r2SCAN+rVV10 run on (11-26)-oriented Ta4Ag2O11 surface (No. 167) finished: surface formation energy = 1.4 J m⁻²
GGA-PBEsol run on (021)-oriented RuNi2Ta surface (No. 63), no spin finished: surface formation energy = 2.9 J m⁻²
r²SCAN run on (101)-oriented Bi4O7 surface (No. 2) (remark: may be polar) finished: surface formation energy = 0.6 J m⁻²
r²SCAN run on Au2NiAl (P4mm), (111) surface, no spin finished: surface formation energy = 1.2 J m⁻²
r²SCAN run on Y2AgGaO5 (P31m), (10-10) surface finished: surface formation energy = 1.0 J m⁻²
r²SCAN run on ScZr2C2N (Immm), (001) surface finished: surface formation energy = 1.6 J m⁻²
r2SCAN+rVV10 run on (201)-oriented PdNiTe surface (No. 129), no spin finished: surface formation energy = 0.9 J m⁻²
r2SCAN+rVV10 run on (0001)-oriented Ga2Mn2Se5 surface (No. 164) finished: surface formation energy = 0.1 J m⁻²
r2SCAN+rVV10 run on Cd3Si2Se6 (P-31c), (10-10) surface finished: surface formation energy = 0.4 J m⁻²
r²SCAN run on (210)-oriented GaNiPr surface (No. 62), no spin finished: surface formation energy = 1.3 J m⁻²
r²SCAN run on (310)-oriented Al14Ca2Sr10O32Te surface (No. 82) (remark: may be polar) finished: surface formation energy = 1.2 J m⁻²
r²SCAN run on (0001)-oriented SnPt2Cs surface (No. 194) finished: surface formation energy = 0.2 J m⁻²